Computed values

Sn4Cu in Ccce / PET-MAD-S 1.6 (machine-learned potential) (remark: doubtful) / elastic Debye temperature 181.6 K
V2CO in R3m / PBEsol / elastic Debye temperature 700.1 K